Computed values

At the r²SCAN+rVV10 level, the hexagonal chromium aluminum carbide (0001)/hexagonal cadmium sulfide (11-20) interface, lattice match 3 shows a shortest distance across of 2.29 Å and an interface dipole of 0.420 eV.

At the r²SCAN+rVV10 with HSE06 band edges level, a film of rock-salt magnesium oxide (100) on cubic lead sulfide (100) shows a valence offset (film less substrate) of -1.81 eV and a conduction offset (film less substrate) of 4.44 eV.

At the r²SCAN+rVV10 with HSE06 band edges level, monoclinic zirconia(110) contacted by orthorhombic ruthenium diboride (001) (remark: this method failed a lab check: a barrier's change between two metals on one substrate) shows an electron barrier of 1.89 eV and a hole barrier of 3.32 eV.

According to r²SCAN, N4ThY3 (Cmmm) has a formation energy of -1.90 eV per atom.

According to r²SCAN+rVV10, the silica(110) (I-42d)/monoclinic bismuth vanadate (010) interface has a work of separation of 2.25 J/m², a shortest distance across of 1.68 Å and an interface dipole of 1.46 eV.

According to r²SCAN+rVV10, the B2 YAg(110)/titanium disilicide (111) (Fddd) interface has a work of separation of 2.41 J/m², a shortest distance across of 2.55 Å and a contact potential of -1.17 eV.

At the r²SCAN+rVV10 with HSE06 band edges level, a film of tetragonal tin dioxide (110) on silicon carbide (110) (F-43m) shows a valence offset (film less substrate) of -1.79 eV and a conduction offset (film less substrate) of -1.16 eV.

At the r²SCAN+rVV10 level, the fcc silver(111)/tetragonal titanium aluminide (101) interface shows a work of separation of 2.83 J/m², a shortest distance across of 2.78 Å and a contact potential of 0.208 eV.

According to r²SCAN, B2 TcTi has a density of 8.20 g/cm³, an energy above competing phases of -48 meV/atom, a cohesive energy of 6.00 eV/atom and a states at Fermi level of 0.79 per eV per atom.

According to r²SCAN+rVV10, the thortveitite-type indium disilicate (110)/Ruddlesden-Popper Ba2ZrS4(001) interface has a work of separation of 0.764 J/m², a shortest distance across of 2.42 Å and an interface dipole of 1.91 eV.

According to r²SCAN+rVV10, the fcc silver(100)/tetragonal thallium monoselenide (110) interface, lattice match 3 has a shortest distance across of 2.61 Å and an interface dipole of 0.110 eV.

At the r²SCAN+rVV10 with HSE06 band edges level, a film of hexagonal silicon nitride (10-10) on rhombohedral NaInS2(10-14) shows a valence offset (film less substrate) of -0.648 eV and a conduction offset (film less substrate) of 2.34 eV.

According to r²SCAN+rVV10 with HSE06 band edges, a film of orthorhombic Ba2ZnBi2(011) on hexagonal silicon nitride (11-20) has a valence offset (film less substrate) of 4.83 eV and a conduction offset (film less substrate) of -0.930 eV.

According to r²SCAN+rVV10 with HSE06 band edges, P-3m1 SnS2(0001) on R-3m Cs2O(0001) has a valence offset (film less substrate) of -1.60 eV and a conduction offset (film less substrate) of -1.58 eV.

According to r²SCAN+rVV10 with HSE06 band edges, a film of monoclinic zirconium trisulfide (001) on tetragonal Ca4Sb2O(001) has a valence offset (film less substrate) of -1.80 eV and a conduction offset (film less substrate) of -1.20 eV.

At the r²SCAN+rVV10 with HSE06 band edges level, orthorhombic barium magnesium fluoride (010) contacted by monoclinic tantalum diarsenide (20-1) (remark: this method failed a lab check: a barrier's change between two metals on one substrate) shows an electron barrier of 4.32 eV and a hole barrier of 5.15 eV.

According to r²SCAN+rVV10 with HSE06 band edges, P3121 Te(10-10) on R-3m Sb2Te2Se(0001) has a valence offset (film less substrate) of -0.0304 eV and a conduction offset (film less substrate) of 0.175 eV.

At the r²SCAN+rVV10 level, the cubic cesium hydride (110)/tetragonal copper indium sulfide (110) interface shows a work of separation of 1.04 J/m², a shortest distance across of 1.77 Å and an interface dipole of -1.86 eV.

At the r²SCAN with hybrid band edges level, the calcium oxide/gallium nitride heterojunction (remark: a learned potential made the glass; this method failed a lab check: barrier for electrons) shows an electron barrier of 1.03 eV. Measurements on the interface of GaN with CaO find a conduction band offset of 2.5 eV (CaO's edge is the higher, film, XPS).

At the r²SCAN+rVV10 level, the silicon carbide (110) (F-43m)/half-Heusler DyNiSb(110) interface shows a work of separation of 2.63 J/m², a shortest distance across of 2.02 Å and an interface dipole of 1.37 eV.

According to HSE06, orthorhombic N2SiZn (Pna21) has a calculated band gap of 4.85 eV.

At the HSE06 level, HgMgP4Sn2 (I-4) shows a complexity factor of the electrons in HSE06 of 0.9, an electron mass in HSE06, in the lightest direction of 0.10 mₑ, an electron mass in HSE06, in the heaviest direction of 0.12 mₑ, a least vertical distance from the electrons' band to the next, near its edge, in HSE06 of 0.95 eV, an assured complexity factor of the electrons in HSE06 of 0.9 and an assured density-of-states mass of the electrons in HSE06 of 0.10 mₑ.

According to a dielectric-dependent hybrid with spin–orbit coupling, the β-AlIn0.5Ga0.5O3–β-Al1.25In0.5Ga0.25O3 heterointerface, coherently strained to (010)-oriented β-Al1.25In0.5Ga0.25O3 has an electron barrier from the first layer into the second of 0.353 eV, a calculated first layer's gap of 5.16 eV and a calculated second layer's gap of 5.59 eV.

At the r²SCAN+rVV10 level, the WC-type molybdenum phosphide (10-10)/orthorhombic antimony trisulfide (100) interface (remark: this method failed a lab check: work of separation) shows a work of separation of 0.330 J/m².

At the r²SCAN+rVV10 level, Im-3m Ta(100) on Fm-3m Cs2PbCl6(100) shows a shortest distance across of 2.54 Å and an interface dipole of -0.990 eV.

At the r²SCAN level, the Ta0.7La0.3O1.89N0.21/4H-SiC heterojunction (remark: a learned potential made the glass) shows an insulator density of 7.09 g/cm³ and an insulator's optical permittivity of 4.22.

At the r²SCAN+rVV10 with HSE06 band edges level, zircon-type NbBO4(110) contacted by tetragonal NbPd3(001) (remark: this method failed a lab check: a barrier's change between two metals on one substrate) shows an electron barrier of 0.603 eV and a hole barrier of 3.70 eV.

According to r²SCAN+rVV10 with HSE06 band edges, C2/c ZrMo2O8(001) on Pnma Bi2S3(100) has a valence offset (film less substrate) of -2.56 eV and a conduction offset (film less substrate) of 0.139 eV.

According to r²SCAN with HSE06 band edges, ruthenium on top of Cd2SeTe(110) (remark: this method failed a lab check: a barrier's change between two contacts on one III–V crystal; this method failed a lab check: a barrier's change between two nitrides or other such compounds on Si or Ge) has an electron barrier of -0.108 eV and a hole barrier of 1.20 eV.

At the r²SCAN+rVV10 level, SiTe (R3m) shows a density of 5.22 g/cm³, an energy above competing phases of 316 meV/atom and a cohesive energy of 3.43 eV/atom.

At the r²SCAN+rVV10 level, the tetragonal zinc tin phosphide (100)/tetragonal copper tungsten sulfide (001) interface shows a work of separation of 0.198 J/m², a shortest distance across of 3.34 Å and an interface dipole of 0.0780 eV.

According to r²SCAN+rVV10, the rhombohedral gallium oxide (01-12)/hexagonal zinc oxide (10-10) interface has a work of separation of 1.35 J/m², a shortest distance across of 1.94 Å and an interface dipole of -0.113 eV.